{"compound": "C6H2Cl2O4", "space_group": "P21/c", "system": "+2% biaxial strain in the (001) plane", "method": "HSE06+D3", "maximum distance from C to its first-shell neighbors [angstrom]": 1.505, "out-of-plane strain normal to (001) [%]": -2.358}
{"compound": "monoclinic C12H8AuN5O3", "space_group": "C2", "system": "(001)-plane biaxial strain: +1.5%", "method": "r²SCAN+D3(BJ)", "maximum distance from C to its first-shell neighbors [angstrom]": 1.422, "out-of-plane strain normal to (001) [%]": -1.131}
{"compound": "monoclinic C2N2O6S2", "space_group": "C2/c", "system": "at a pressure of 1.5 GPa", "method": "r²SCAN+D3(BJ)", "maximum distance from C to its first-shell neighbors [angstrom]": 1.296, "relative volume variation [%]": -7.592}
{"compound": "triclinic Sc4CSeS2", "space_group": "P-1", "system": "(001)-plane biaxial strain: -2.4%", "method": "r2SCAN", "maximum distance from C to its first-shell neighbors [angstrom]": 2.368, "out-of-plane strain normal to (001) [%]": 1.582}
{"compound": "triclinic C28H30O2S2", "space_group": "P-1", "system": "at a pressure of 4 GPa", "method": "r²SCAN+D3(BJ)", "maximum distance from C to its first-shell neighbors [angstrom]": 1.491, "relative volume variation [%]": -16.32}
{"compound": "C28H24N2O4S4", "space_group": "P-1", "method": "r²SCAN+D3(BJ)", "maximum distance from C to its first-shell neighbors [angstrom]": 1.484}
{"compound": "triclinic C26H10N4", "space_group": "P-1", "system": "at a pressure of 8 GPa", "method": "r²SCAN+D3(BJ)", "maximum distance from C to its first-shell neighbors [angstrom]": 1.441, "relative volume variation [%]": -24.12}
{"compound": "orthorhombic C18Br6", "space_group": "Fdd2", "method": "r²SCAN+D3(BJ)", "maximum distance from C to its first-shell neighbors [angstrom]": 1.387}
{"compound": "triclinic C18H10Cl2O2S2", "space_group": "P-1", "system": "at a pressure of 3 GPa", "method": "r²SCAN+D3(BJ)", "maximum distance from C to its first-shell neighbors [angstrom]": 1.483, "relative volume variation [%]": -12.86}
{"compound": "triclinic C8H14O4", "space_group": "P1", "system": "at a pressure of 0.5 GPa", "method": "rVV10", "maximum distance from C to its first-shell neighbors [angstrom]": 1.540, "relative volume variation [%]": -3.232}
{"compound": "orthorhombic CI3F", "space_group": "Pnma", "system": "at a pressure of 3 GPa", "method": "r²SCAN+D3(BJ)", "maximum distance from C to its first-shell neighbors [angstrom]": 1.356, "relative volume variation [%]": -16.23}
{"compound": "orthorhombic C4H16Cl6N2Pt", "space_group": "Immm", "method": "HSE06+D3", "maximum distance from C to its first-shell neighbors [angstrom]": 1.086}
{"compound": "monoclinic C6HBr2N3O6", "space_group": "C2", "system": "at a pressure of 1.5 GPa", "method": "r²SCAN+D3(BJ)", "maximum distance from C to its first-shell neighbors [angstrom]": 1.474, "relative volume variation [%]": -8.145}
{"compound": "Sc6Mn3AlGa2C3", "space_group": "C2/m", "system": "-1.6% uniaxial strain along [100]", "method": "r2SCAN", "maximum distance from C to its first-shell neighbors [angstrom]": 1.840, "average Poisson strain [%]": 0.465}
{"compound": "orthorhombic C6H3I3", "space_group": "P212121", "system": "at a pressure of 3 GPa", "method": "HSE06+D3", "maximum distance from C to its first-shell neighbors [angstrom]": 1.387, "relative volume variation [%]": -20.38}
{"compound": "C6H16B2Cl4N2", "space_group": "P-1", "system": "+3% biaxial strain in the (001) plane", "method": "HSE06+D3", "maximum distance from C to its first-shell neighbors [angstrom]": 1.091}
{"compound": "orthorhombic C8O4Te2", "space_group": "Pnnm", "system": "(001)-plane biaxial strain: +3%", "method": "HSE06+D3", "maximum distance from C to its first-shell neighbors [angstrom]": 1.489}
{"compound": "C4H4O2", "space_group": "P21", "system": "+3% biaxial strain in the (001) plane", "method": "HSE06+D3", "maximum distance from C to its first-shell neighbors [angstrom]": 1.429, "out-of-plane strain normal to (001) [%]": -2.733}
{"compound": "orthorhombic C26H18N4Ni", "space_group": "Cmc21", "system": "at a pressure of 6 GPa", "method": "r²SCAN+rVV10", "maximum distance from C to its first-shell neighbors [angstrom]": 1.424, "relative volume variation [%]": -17.43}
{"compound": "triclinic C19Cr2Fe3O19Sb2", "space_group": "P-1", "system": "-3% uniaxial strain parallel to [010]", "method": "r²SCAN+rVV10", "maximum distance from C to its first-shell neighbors [angstrom]": 1.149, "average Poisson strain [%]": 0.637}
{"compound": "C12H4F4Cl2Se2", "space_group": "P-1", "system": "-0.5% uniaxial strain along [010]", "method": "HSE06+D3", "maximum distance from C to its first-shell neighbors [angstrom]": 1.393, "average Poisson strain [%]": 0.101}
{"compound": "C2H7N3O2", "space_group": "P-1", "system": "-1.2% biaxial strain in the (010) plane", "method": "HSE06+D3", "maximum distance from C to its first-shell neighbors [angstrom]": 1.095, "out-of-plane strain normal to (010) [%]": 1.161}
{"compound": "orthorhombic Zn2LaGeC", "space_group": "Cmcm", "system": "(001)-plane biaxial strain: -0.8%", "method": "r2SCAN", "maximum distance from C to its first-shell neighbors [angstrom]": 1.962, "out-of-plane strain normal to (001) [%]": 0.670}
{"compound": "triclinic C8H7BrO2", "space_group": "P-1", "system": "(001)-plane biaxial strain: -1%", "method": "r²SCAN+D3(BJ)", "maximum distance from C to its first-shell neighbors [angstrom]": 1.466, "out-of-plane strain normal to (001) [%]": 0.954}
{"compound": "C14H24Si2", "space_group": "C2/m", "system": "at 0.5 GPa", "method": "HSE06+D3", "maximum distance from C to its first-shell neighbors [angstrom]": 1.218, "relative volume variation [%]": -4.395}
{"compound": "orthorhombic C8O4Se2", "space_group": "Pnnm", "method": "r²SCAN+D3(BJ)", "maximum distance from C to its first-shell neighbors [angstrom]": 1.499}
{"compound": "triclinic C3H6N8", "space_group": "P-1", "system": "at a pressure of 3 GPa", "method": "r²SCAN+D3(BJ)", "maximum distance from C to its first-shell neighbors [angstrom]": 1.385, "relative volume variation [%]": -9.508}
{"compound": "orthorhombic MoWC", "space_group": "Pca21", "system": "+0.8% uniaxial strain parallel to [001]", "method": "r2SCAN", "maximum distance from C to its first-shell neighbors [angstrom]": 2.134, "average Poisson strain [%]": -0.227}
{"compound": "triclinic C3Se8", "space_group": "P-1", "system": "at a pressure of 1.5 GPa", "method": "r²SCAN+D3(BJ)", "maximum distance from C to its first-shell neighbors [angstrom]": 1.861, "relative volume variation [%]": -7.786}
{"compound": "orthorhombic CTe2", "space_group": "Cmce", "method": "r²SCAN+D3(BJ)", "maximum distance from C to its first-shell neighbors [angstrom]": 1.907}
{"compound": "Ti2TaMoC3", "space_group": "P-1", "system": "-1% biaxial strain in the (010) plane", "method": "r2SCAN", "maximum distance from C to its first-shell neighbors [angstrom]": 2.231, "out-of-plane strain normal to (010) [%]": 0.681}
{"compound": "monoclinic C18H8N4O2", "space_group": "C2/m", "system": "at a pressure of 2 GPa", "method": "HSE06+D3", "maximum distance from C to its first-shell neighbors [angstrom]": 1.475, "relative volume variation [%]": -9.129}